Calculated properties

trigonal ordered In<sub>0.5</sub>Al<sub>0.5</sub>Sb<sub>0.5</sub>As<sub>0.5</sub> in P3m1, (11-20) surface, 17.3 Å thick film by HISS (remark: doubtful: it includes the strain energy of another functional's geometry) => surface energy 0.57 J/m^2
orthorhombic ScIn<sub>2</sub>N<sub>3</sub> in Immm, (0 1 0) surface, 11.6 Å thick film by LDA (remark: doubtful: it includes the strain energy of another functional's geometry) => surface energy 1.11 J/m^2